First-principles data

hexagonal Co3Ni4Pt in #187; DFT (r2SCAN); mean atomic volume 11.3 Å^3/atom